When the reaction NH3* + Cl* → NH2* + HCl* on Al-terminated Ni2Al3(10-11) is calculated with harmonic transition-state theory on r2SCAN+rVV10//rev-vdW-DF2 (remark: the same calculation in rev-vdW-DF2 missed its lab check on barriers; a lower minimum lies just before the saddle), the log10 of the site-normalized forward rate constant in s⁻¹ at unit coverages, 200 °C is -4.8, the log10 of the site-normalized forward rate constant in s⁻¹ at unit coverages, 300 °C is -1.9 and the log10 of the site-normalized forward rate constant in s⁻¹ at unit coverages, 400 °C is 0.2. When the step in which adsorbed CHCHCHC and adsorbed O react to give adsorbed CCHCHC and adsorbed OH on Ir(100) is calculated with harmonic transition-state theory on RPBE//rev-vdW-DF2, the log10 of the site-normalized forward rate constant in s⁻¹ at unit coverages, 200 °C is 5.0, the log10 of the site-normalized forward rate constant in s⁻¹ at unit coverages, 300 °C is 6.3, the log10 of the site-normalized forward rate constant in s⁻¹ at unit coverages, 400 °C is 7.3 and the log10 of the site-normalized backward rate constant in s⁻¹ at unit coverages, 300 °C is 4.1. When the dissociation step *CHCHCCO → *CHCHC + *CO on the (100) facet of Rh is calculated with harmonic transition-state theory on RPBE//rev-vdW-DF2, the log10 kf(200 °C) in s⁻¹ is 7.8, the log10 kf(300 °C) in s⁻¹ is 8.7, the log10 kf(400 °C) in s⁻¹ is 9.4 and the log10 of the site-normalized backward rate constant in s⁻¹ at unit coverages, 300 °C is 2.4. When the reaction Co(Cp)* → Co(cyclo[CCHCHCHCH])* + H* on Co/Si-terminated CoSi2(110) is calculated with harmonic transition-state theory on optB88-vdW//rev-vdW-DF2 (remark: the same calculation in rev-vdW-DF2 missed its lab check on barriers), the log10 kf(200 °C) in s⁻¹ is 4.5, the log10 kf(300 °C) in s⁻¹ is 6.1, the log10 kf(400 °C) in s⁻¹ is 7.3 and the log10 of the site-normalized backward rate constant in s⁻¹ at unit coverages, 300 °C is 5.4. We ran harmonic transition-state theory on optB88-vdW//rev-vdW-DF2 on the reaction MoH2Cp2* → MoH2(Cp)* + (Cp)* on Mo(321) precovered with 6.6 CO per nm² (1.67 nm² cell) (remark: the same calculation in rev-vdW-DF2 missed its lab check on clean surfaces' barriers; an adsorbate's ring lies on the surface, and has nearly left its metal; the barrier may be too high, as the path starts above the reactants' lowest state; may be too fast, as any rise to the separated fragments isn't counted) and found that its log10 kf(200 °C) in s⁻¹ is 7.1, its log10 kf(300 °C) in s⁻¹ is 8.1 and its log10 kf(400 °C) in s⁻¹ is 8.8. When the reaction (CH3)2NNH2* + O* → CH3N(CH2)NH2* + OH* on Ru(0001) precovered with 9.8 O per nm² (1.02 nm² cell) is calculated with harmonic transition-state theory on r2SCAN+rVV10//rev-vdW-DF2 (remark: the same calculation in rev-vdW-DF2 missed its lab check on clean surfaces' barriers; may be too fast, as any rise to the separated fragments isn't counted), the log10 of the site-normalized forward rate constant in s⁻¹ at unit coverages, 200 °C is 0.8, the log10 of the site-normalized forward rate constant in s⁻¹ at unit coverages, 300 °C is 3.1 and the log10 of the site-normalized forward rate constant in s⁻¹ at unit coverages, 400 °C is 4.7. When the reaction Hf(NH3)Br3* → HfBr3* + NH3* on Hf/N-terminated HfN(100) is calculated with harmonic transition-state theory on r2SCAN+rVV10//rev-vdW-DF2 (remark: the same calculation in rev-vdW-DF2 missed its lab check on barriers), the log10 kf(200 °C) in s⁻¹ is 5.6, the log10 kf(300 °C) in s⁻¹ is 6.9 and the log10 kf(400 °C) in s⁻¹ is 7.8. When the reaction ZrCl4* + AlCl2* → AlCl3* + ZrCl3* on Al-terminated D023-ZrAl3(110) is calculated with harmonic transition-state theory on RPBE//rev-vdW-DF2 (remark: close to its periodic image, so may depend on the cell's size), the log10 of the site-normalized forward rate constant in s⁻¹ at unit coverages, 200 °C is 5.2, the log10 of the site-normalized forward rate constant in s⁻¹ at unit coverages, 300 °C is 6.5, the log10 of the site-normalized forward rate constant in s⁻¹ at unit coverages, 400 °C is 7.4 and the log10 of the site-normalized backward rate constant in s⁻¹ at unit coverages, 300 °C is 10.0. When the Ru(C2H5)Cl3* + H* → RuCl3* + C2H6* step on the (110) surface of RuAl with mixed Al/Ru termination is calculated with harmonic transition-state theory on optB88-vdW//rev-vdW-DF2 (remark: the same calculation in rev-vdW-DF2 missed its lab check on barriers; the saddle is only one stage's, and another may be higher; DFT didn't follow the whole path), the log10 of the site-normalized forward rate constant in s⁻¹ at unit coverages, 200 °C is 4.7, the log10 of the site-normalized forward rate constant in s⁻¹ at unit coverages, 300 °C is 6.3, the log10 of the site-normalized forward rate constant in s⁻¹ at unit coverages, 400 °C is 7.4 and the log10 of the site-normalized backward rate constant in s⁻¹ at unit coverages, 300 °C is 9.7. When COOH* dissociating to CO* + OH* on Al/Cu-terminated θ-CuAl2 (101) is calculated with harmonic transition-state theory on optB88-vdW//rev-vdW-DF2 (remark: the same calculation in rev-vdW-DF2 missed its lab check on barriers; the saddle is mainly another motion than the bond's breaking), the log10 kf(200 °C) in s⁻¹ is 6.8, the log10 kf(300 °C) in s⁻¹ is 8.0, the log10 kf(400 °C) in s⁻¹ is 8.8 and the log10 of the site-normalized backward rate constant in s⁻¹ at unit coverages, 300 °C is 2.3. We ran harmonic transition-state theory on optB88-vdW//rev-vdW-DF2 on AlH(CH3)2* → AlH(CH3)* + CH3* over NiAl(110) terminated by Al and Ni, CH2CHCH2 precoverage 3.2 nm⁻² (slab cell with a surface area of 0.94 nm²) (remark: the same calculation in rev-vdW-DF2 missed its lab check on clean surfaces' barriers; the saddle has no imaginary mode on a rigid slab) and found that its log10 kf(200 °C) in s⁻¹ is 9.0, its log10 kf(300 °C) in s⁻¹ is 9.7, its log10 kf(400 °C) in s⁻¹ is 10.2, its log10 of the site-normalized backward rate constant in s⁻¹ at unit coverages, 300 °C is 10.4 and its log10 of the reactive sticking probability at 300 °C, assuming no blocking by the layer is 0.0. We ran harmonic transition-state theory on RPBE//rev-vdW-DF2 on the reaction MoO2Br2* → MoO2Br* + Br* on Si-terminated tetragonal MoSi2(112) precovered with 8.1 Cl per nm² (1.24 nm² cell) (remark: the surface itself rearranges; an adsorbed state may be short-lived; the layer has a lower arrangement that the search missed; the barrier may be far too high, as the path may not begin at the reactant's lowest pose; the saddle has no imaginary mode on a rigid slab; the layer rearranges into a higher form than its reference, and a lower one may exist; may include a further rebuilding of the surface; may be too fast, as any rise to the separated fragments isn't counted; the reactant is unbound in this method, so this means little) and found that its log10 kf(200 °C) in s⁻¹ is -18.9, its log10 kf(300 °C) in s⁻¹ is -13.6 and its log10 kf(400 °C) in s⁻¹ is -9.9. We ran harmonic transition-state theory on RPBE//rev-vdW-DF2 on SiH2I2* → SiH2I* + I* on Cl-precovered Ni/Si-terminated NiSi(111) (6.9 Cl/nm²) (slab cell with a surface area of 1.16 nm²) (remark: it may split as it lands; the barrier may be too low, as DFT didn't follow the whole path; the reactant is unbound in this method, so this means little) and found that its log10 kf(200 °C) in s⁻¹ is -8.7, its log10 kf(300 °C) in s⁻¹ is -5.0 and its log10 kf(400 °C) in s⁻¹ is -2.4. When the reaction Ti(N(CH3)2)3(Cp)* + H* → Ti(N(CH3)2)3* + CpH* on Si-terminated C49-TiSi2(021) (axes a < c < b) is calculated with harmonic transition-state theory on rev-vdW-DF2 (remark: this method missed its lab check on barriers; the path may rise further; only an estimate, as no saddle converged), the log10 of the site-normalized forward rate constant in s⁻¹ at unit coverages, 200 °C is -3.6, the log10 of the site-normalized forward rate constant in s⁻¹ at unit coverages, 300 °C is -0.5, the log10 of the site-normalized forward rate constant in s⁻¹ at unit coverages, 400 °C is 1.8 and the log10 of the site-normalized backward rate constant in s⁻¹ at unit coverages, 300 °C is -4.9.